Computed values

monoclinic diniobium trioxide(001) slab (space group C2/c), thickness t = 9.2 Å by DFT-r2SCAN -> γ_surf 1.9 J/m²
orthorhombic ScCuSnS3(110) slab (space group Cmc2_1), thickness t = 10.8 Å by MACE-MPA-0 (machine-learned potential) -> γ_surf 0.3 J/m²